Computed values

compound & symmetry & functional & remark & energy relative to the P63/mmc phase [meV per atom] \\
\hline
delafossite CuGaO$_{2}$ & #166 & LDA+U & doubtful: it includes the strain energy of another functional's geometry & -0.07 \\